Pd4Pt2Ge3 in Amm2 by AM05 (remark: doubtful: it includes the strain energy of another functional's geometry) => energy relative to the composition-weighted average of Pt2Ge and Pd2Ge in their P-62m forms -25.27 meV/atom